crystal	case	functional	remark	E_b(H) referenced to H interstitial 5.3 Å inside a-In3GaZn2O8, bound > 0, E_F = E_V of a-In3GaZn2O8 [eV]	binding energy (positive if bound) relative to interstitial H 5.3 Å into the amorphous In3GaZn2O8, Fermi level at mid-gap of amorphous In3GaZn2O8 [eV]	binding energy (positive if bound) relative to interstitial H 5.3 Å into the amorphous In3GaZn2O8, Fermi level at the CBM of amorphous In3GaZn2O8 [eV]
H-decorated O vacancy near the interface of amorphous Al2O3 on amorphous In3GaZn2O8	d_int = 6.7 Å (in a-In3GaZn2O8, from interface #2)	r2SCAN	one site in one model; the defect moves or rebonds away from this site; a lower structure may be missing; the passivant doesn't stay bonded at the defect; includes a wider rearrangement of the stack; not checked against measurements	-0.99	-0.99	-0.99